Task: estimate the DD-PBE0 on HSE06 geometries result for a Co interstitial in zinc-blende gallium arsenide (F-43m) (charge +1, spin 1, about Td symmetry, nucleus: Ga with 4 As at 2.41 to 2.49 Å and 1 Co at 2.57 Å, 2.57 Å from the atom with the most spin, mean of 4 alike) (remark: the isotropic part lacks core polarization).
Answer: isotropic hyperfine parameter a(⁶⁹Ga) -4.12 MHz and Ga-69 dipolar hyperfine constant A_dip (A∥ = A_iso + 2A_dip) -1.35 MHz

Task: estimate the DFT (PBEsol) result for an isolated Ru adatom on 2 ML of pseudomorphic Co on Rh(111) (remark: not checked against measurements; a lower route may have been missed; it's partly embedded in the top layer; functionals disagree on its spin; the added element's arrangement is assumed).
Answer: adatom migration barrier for hopping in the most favourable direction 0.564 eV

Q: What does hybrid DFT (HSE06) give for N on O's site near the interface of SiO2 on the polar faces of GaN (2.0 Å into the amorphous SiO2 from interface 2, the N face, (000-1), of GaN against SiO2, at a site bonded to 1 Ga + 1 Si) (remark: one site in one model; this method missed its lab check)?
A: The ε_vert(+2→+1) − E_VBM(GaN) is 2.01 eV, the Franck-Condon relaxation energy in charge state +1 after the vertical transition from +2 is 1.29 eV, the ε_vert(+1→+2) − E_VBM(GaN) is -0.17 eV, the Franck-Condon relaxation energy in charge state +2 after the vertical transition from +1 is 0.90 eV and the mass-weighted distortion ΔQ (+2/+1) is 2.6 amu^½ Å.

Task: estimate the PBEsol on HSE06 geometries result for the P–P complex (P_Si–P_Si) in zircon (ZrSiO4) (charge +1, spin 1/2, about Cs symmetry, nucleus: Zr with 8 O at 2.18 to 2.37 Å, with the most spin) (remark: not checked against measurements; this charge is never the stable one).
Answer: ⁹¹Zr quadrupole coupling constant C_Q -47.8 MHz

Q: What does r²SCAN+rVV10 give for the reaction In-O + NH3 → In-NH2 + H-O of one molecule with one In-O bond in amorphous-phase InGaZnO4 (at one 2.14 Å bond picked as typical, with the attacked In bonded to 6 O, and the leaving O to 1 Ga and 2 In at angles of 120° and 131° to the bond) (remark: not checked against measurements; a learned potential made the glass; other bonds change too; the search is unsure in glasses with a metal)?
A: The reactant complex energy with respect to the isolated molecule and the empty glass is 1.64 eV.

Task: estimate the hybrid DFT (HSE06) result for H_O in an amorphous HfO2/amorphous SiO2 stack between TiN(001) electrodes with 1.7 excess O per nm² (10.9 Å from the electrode's outer plane at interface 1 (with the amorphous HfO2) and 1.3 Å from the boundary between the oxides, in the amorphous HfO2, at a site bonded to 3 Hf, 8.6×10¹³ per cm²) (remark: one site in one model; unstable Bader basins).
Answer: Bader electron transfer from the defect to the electrode -0.42 and Bader charge of the H atom -0.55 e

Task: estimate the rev-vdW-DF2//r²SCAN+rVV10 result for the reaction O-H* + Si2Cl6 → O-Si(SiCl3)Cl2* + HCl (first ligand exchange; SiCl3 = trichlorosilyl) on α-quartz SiO2(0001) with 9.7 geminal silanols per nm² (1.44 nm² cell) (remark: not checked against measurements).
Answer: reactant adsorption energy (negative if bound) -0.43 eV, E_rxn (separated products vs. separated reactants) -0.08 eV, reaction energy for the lowest-energy site found, between separated reactants and separated products -0.24 eV, reaction energy from separated reactants to adsorbed products, before desorption -0.39 eV and desorption energy E_des (gaseous product) 0.31 eV

Q: What does RPBE give for an isolated Ag adatom at the B-type step (triangular microfacet) on Zr(0001) (remark: the program warned about an electronic state; the slab's magnetism may be an artefact)?
A: The step-foot site energy referenced to the terrace is -0.205 eV.